Calculated properties

| Formula | Symmetry | System | Functional | Remark | Result |
|---|---|---|---|---|---|
| Si$_2$CN$_4$ | #41 | +3.6% biaxial strain parallel to (001) | DFT (PBE) | - | theoretical smallest direct gap 4.218 eV |
| Zr2NbC | P63/mmc | - | DFT (PBEsol) | - | volume 16.9 Å³ per atom |
| K$_4$P$_3$Cl$_3$ | #8 | - | HSE06@PBE | - | theoretical band gap 2.71 eV |
| Zr2Ag | I4/mmm | at 1.5 GPa | rev-vdW-DF2 | without LO-TO splitting | highest zone-center phonon 199 cm⁻¹ |